Simulation summary

- Si: the Si(001) surface with 1 N, 1 O and 1 Si added, structure d1609e: PBEsol energy from the start 1.35 eV